Calculated properties

| Compound | Space group | System | Theory | Energy of substitution [eV] |
|---|---|---|---|---|
| beta-molybdenum disilicide | #180 | substitutional Rh on the Si site, 1 in every 18 substituted | hybrid DFT (HSE06) | 1.2 |